{"formula": "bare Ru(0001) surface relative to the AlN(0001) surface with NH2 on three quarters of its outermost Al atoms and NH3 on the remainder", "case": "initial uptake of bis(2,4-dimethylpentadienyl)ruthenium with no inhibitor, precursor at 10 Pa", "xc": "transition-state theory on r2SCAN+rVV10 (no better than guessing on published processes)", "remark": "this method missed its lab check on sticking probabilities; first steps on ideal surfaces, not a film's selectivity; this approach missed its lab check on selectivity; uptake on AlN is rough; uptake on Ru(0001) may be too high", "decadic logarithm of the uptake rate ratio r(Ru(0001))/r(AlN) at 150 °C": 29.2, "decadic logarithm of the uptake rate ratio r(Ru(0001))/r(AlN) at 250 °C": 24.6, "decadic logarithm of the uptake rate ratio r(Ru(0001))/r(AlN) at 350 °C": 21.3}